Compound, Symmetry, Theory, Result
Y4Au3Ge, Pmm2, DFT (r2SCAN), mean Bader basin volume (Y) 16.2 Å³; mean Bader basin volume (Au) 32.0 Å³; mean Bader basin volume (Ge) 29.8 Å³
Li2NbO3, Immm, DFT (r2SCAN), mean Bader charge (Li) 0.90 e; mean Bader charge (O) -1.40 e